Computed values

A (100) slab of orthorhombic molybdenum nickel boride Mo3NiB3 [Cmcm] (outermost layer Mo3NiB3, subsurface Mo3NiB3) was studied in r²SCAN, where its isotropic part of the surface stress tensor (positive for tension) equals 2.4 N/m.